Computed values

Formula	System	Functional	Remark	Result
freestanding HfO2 membrane with (111) faces and 3 cation layers, derived from the monoclinic P21/c polymorph	each face losing 4 O per 49 Å² and gaining 2 F for every O lost	r²SCAN+rVV10	not checked against measurements	mean bond length of O bound to 3 cations (at the surface) 2.07 Å; mean Bader charge of O bound to 3 cations (at the surface) -1.29 e; mean bond length of O bound to 4 cations (at the surface) 2.21 Å; mean Bader charge of O bound to 4 cations (at the surface) -1.34 e
unsupported (001) nanosheet comprising 6 cationic layers of orthorhombic Pca21-ZrO2	polar c axis, 27 Å² surface cell with 2 H2O adsorbed per face and 1 H⁺ moved from the P+ face to the P− face	r²SCAN+rVV10	not checked against measurements	mean bond length of O bound to 3 cations (at the polarization's negative face) 2.11 Å; mean Bader charge of O bound to 3 cations (at the polarization's negative face) -1.32 e; mean bond length of O bound to 4 cations (at the polarization's negative face) 2.20 Å; mean Bader charge of O bound to 4 cations (at the polarization's negative face) -1.35 e; mean bond length of OH bound to 1 cation (at the polarization's negative face) 2.16 Å; mean Bader charge of OH bound to 1 cation (at the polarization's negative face) -0.70 e
β-Ga2O3(100) slab in vacuum (6 cation layers, bulk space group C2/m)	orientation referred to a 12.2 Å × 3.0 Å × 5.8 Å cell, in-plane strain ε_xx = ε_yy = +2%, uncovered faces	r²SCAN+rVV10	not checked against measurements	mean bond length of O bound to 3 cations (at the surface) 1.97 Å; mean Bader charge of O bound to 3 cations (at the surface) -1.27 e
a free-standing (112) film of 8 cation layers cut from tetragonal (P42/nmc) Hf0.5Zr0.5O2	indexed on a 3.6 × 3.6 × 5.2 Å cell, Hf and Zr in alternate planes, with 2 H2O taken up on each face per 37 Å² cell	r²SCAN+rVV10	not checked against measurements; it may have no barrier to the lower form; only metastable	mean bond length of O bound to 3 cations (at the surface) 2.09 Å; mean Bader charge of O bound to 3 cations (at the surface) -1.30 e; mean bond length of OH bound to 1 cation (at the surface) 2.05 Å; mean Bader charge of OH bound to 1 cation (at the surface) -0.68 e; mean bond length of H2O bound to 1 cation (at the surface) 2.26 Å; mean Bader charge of H2O bound to 1 cation (at the surface) 0.02 e
a free-standing (101) film of 6 cation layers cut from rutile (P42/mnm) TiO2	2×1 cell, with 1 × (O replaced by 2 F) on each face per 50 Å² cell	r²SCAN+rVV10	not checked against measurements	mean bond length of O bound to 3 cations (at the surface) 1.99 Å; mean Bader charge of O bound to 3 cations (at the surface) -1.20 e
unsupported (0001) slab of corundum-type α-Al2O3 (space group R-3c) containing 8 cation layers	orientation referred to a 4.8 Å × 4.8 Å × 13.0 Å cell, in-plane strain ε_xx = ε_yy = -2%, uncovered faces	r²SCAN+rVV10	not checked against measurements	mean bond length of O bound to 3 cations (at the surface) 1.78 Å; mean Bader charge of O bound to 3 cations (at the surface) -1.65 e